DFT results

r2SCAN+U gives the (0 0 1) face of brannerite-type manganese(II) metavanadate (top layer O, then V, from the bulk band edges) an electron affinity of 4.48 eV.